DFT results

BEEF-vdW gives the (010) face of K₂Cd₃SnP₄ (Cm) (film 6.4 angstroms in thickness) (remark: doubtful: it includes the strain energy of another functional's geometry) an E_surf of 0.49 J/m^2.
HISS gives the (0001) face of Pt₇Pd₂ (P3̄1m) (film 6.8 angstroms in thickness) (remark: doubtful: it includes the strain energy of another functional's geometry) an E_surf of 1.61 J/m^2.
BEEF-vdW gives the (110) surface of Co3Pt5 (P4/mmm) (7.6 Å film) (remark: doubtful: it includes the strain energy of another functional's geometry) an E_surf of 2.07 J/m^2.
HISS gives the (101̄1) face of Zr₆Mn₇ (R3̄m) (film 4.2 angstroms in thickness) (remark: doubtful: it includes the strain energy of another functional's geometry) an E_surf of 2.00 J/m^2.
PET-OMAD-S (machine-learned potential) predicts that the (010) surface of Pb4SSeTe2 (Cm) (6.6 Å film) has an E_surf of 0.50 J/m^2.
DFT-LDA gives the (110) face of Ta₅Rh₄Pt (P4/mmm) (film 6.0 angstroms in thickness) (remark: doubtful: it includes the strain energy of another functional's geometry) an E_surf of 3.23 J/m^2.
r2SCAN meta-GGA gives the (101̄0) face of BaRh₂Sb (R3̄m) (film 5.2 angstroms in thickness) an E_surf of 0.86 J/m^2.
N12 gives the (112̄0) face of InAl₃Sb₄ (R3m) (film 6.6 angstroms in thickness) (remark: doubtful: it includes the strain energy of another functional's geometry) an E_surf of 0.50 J/m^2.
SevenNet-l3i5 (machine-learned potential) gives the (112̄0) face of ZrTiAs₂ (P3̄m1) (film 7.4 angstroms in thickness) an E_surf of 1.20 J/m^2.
PET-OMat-S (machine-learned potential) gives the (11-20) surface of LaRhP (P63/mmc) (8.2 Å film) an E_surf of 1.23 J/m^2.
PET-OMat-S (machine-learned potential) gives the (101) face of YMn₂Ga₄ (I4/mmm) (film 4.0 angstroms in thickness) an E_surf of 1.09 J/m^2.
HSE06 hybrid DFT predicts that the (100) face of MgPd₈ (I4/mmm) (film 8.2 angstroms in thickness) (remark: doubtful: it includes the strain energy of another functional's geometry) has an E_surf of 1.58 J/m^2.